DFT-HSE06 run on BaAgAs (P6₃/mmc), K incorporated on the Ba sublattice (KBa) finished: transition level above valence band (0/-1) = 0.00 eV, transition level below conduction band (0/-1) = 0.69 eV
r²SCAN+U+rVV10 run on Mn(PF₆)₂ (P1̄) finished: layer thickness between outermost nuclei = 6.64 Å, layer spacing in the crystal = 7.77 Å, shortest contact between layers = 2.83 Å